We ran PBE on F<sub>O</sub> (next to 3 Cd and 1 Sn) in inverse spinel SnCd<sub>2</sub>O<sub>4</sub> in Imma (1 in 16) and found that its a is 6.577 Å, its b is 6.552 Å, its cell parameter along the c axis is 9.605 Å, its average nearest-neighbor distance at the 4-coordinate dopant site is 2.376 Å and its lattice volume change on a per-atom basis is 1.621 %.

When B4N2PAs in P3m1 is calculated with PBE, the ΔE<sub>f</sub> is -0.02 eV atom⁻¹.

When the neutral N vacancy (site 6 of 6) in In$_{4}$GaAlN$_{6}$ in P3m1 (36-atom cell) is calculated with PBEsol, the average outward displacement of the defect's nearest neighbors is -0.097 Å and the greatest distance moved by any host atom is 0.149 Å.

We ran PBEsol on the (11-20) surface of SnSi2 in P3m1 (8.2 Å film, hydrogen-capped) and found that its slab thickness between the outermost non-H nuclei is 6.372 Å and its smallest separation between two non-hydrogen atoms is 2.342 Å.

When the (010) ordered NbAs<sub>0.5</sub>P<sub>0.5</sub> surface in Imm2 (5.1 Å film) is calculated with PBEsol, the workfunction is 4.42 eV.

When a neutral O vacancy (site 6 of 6) in HgZnSeSO8 in Pm (24-atom cell) is calculated with HSE06@PBE, the theoretical widest DOS gap near the Fermi level E<sub>F</sub> is 3.433 eV and the theoretical energy gap between occupied and unoccupied states is 3.433 eV.

We ran PBE on Al<sub>2</sub>CuCo in P4/mmm (remark: without LO-TO splitting) and found that its highest-frequency Γ mode without LO–TO splitting is 357 cm^-1.

We ran LAK on a sheet of In2Sb6Se6Te5S and found that its electron affinity is 4.60 eV.

We ran LDA+SOC on V<sub>Al</sub><sup>×</sup> in AlAg in R-3m (32-atom cell, Al-rich) (remark: doubtful: it includes the strain energy of another functional's geometry) and found that its energy of formation is 1.04 eV.

When the (100) Hf<sub>5</sub>C<sub>2</sub>N<sub>3</sub> surface in R-3m (11.2 Å film) is calculated with PBE, the workfunction is 4.74 eV.

We ran PBE on V<sub>C</sub><sup>×</sup> (site 1 of 3) in GeC in Imm2 (30-atom cell, Ge-rich) and found that its energy of formation is 1.00 eV.

We ran PBEsol on S substituting for Cl in orthorhombic CaCl2 in Pnnm (6.25% S) and found that its a is 6.172 Å, its b is 6.438 Å, its cell parameter along the c axis is 4.126 Å, its average nearest-neighbor distance at the 3-coordinate dopant site is 2.779 Å and its lattice volume change on a per-atom basis is -0.182 %.